double perovskite Ba<sub>2</sub>YSbO<sub>6</sub> by an optimally tuned hybrid (PBE-based) => tuned percentage of short-range HF exchange 25.0 %, spread Ω of the Wannier function used in the optimal tuning 1.27 Å²
Li<sub>3</sub>AgF<sub>5</sub> (lithium silver fluoride) [R-3c, rhombohedral] by r2SCAN => mass density 3.95 g/cm³, cohesive energy 3.66 eV atom⁻¹
Hf<sub>9</sub>Ti<sub>3</sub>Re<sub>2</sub> intermetallic [P6<sub>3</sub>/mmc, hexagonal] by a learned potential, which relaxed it where DFT didn't => relaxed volume (MLIP only) 20.26 Å3/atom, formation energy after relaxation with a machine-learned potential only -0.034 eV atom⁻¹, ΔE<sub>hull</sub> from MLFF-only structural relaxation 107 meV/atom
CsMgNbO4 [F-43m] by G0W0 from r2SCAN => G0W0-corrected r2SCAN minimum direct band gap 6.61 eV, r2SCAN-based G0W0 direct–fundamental gap difference 0.04 eV
Ra<sub>4</sub>CuO<sub>5</sub> (radium copper oxide) [Immm, orthorhombic] by r2SCAN+rVV10 => average volume per atom 20.1 Å3/atom
MgTa2Ni9 [P-3m1] by PBEsol => magnetic moment 0.00 Bohr magnetons per atom
NbSbO<sub>4</sub>F<sub>2</sub> [I2<sub>1</sub>2<sub>1</sub>2<sub>1</sub>, orthorhombic] by r2SCAN => formation energy per atom -2.38 eV atom⁻¹
CaGdTi<sub>3</sub>N<sub>5</sub> (calcium gadolinium titanium nitride) [R3m, rhombohedral] by r2SCAN => formation energy per atom -1.72 eV atom⁻¹